Computed values

At the DFT (PBEsol) level, Ag substituting for Ti at the (011) twin boundary in C54 TiSi2 (0.88 solute atoms per nm², with a the shortest axis and c the longest) (remark: not checked against measurements) shows a lowest segregation energy relative to the same kind of site in bulk TiSi2 (negative if bound) of -0.47 eV.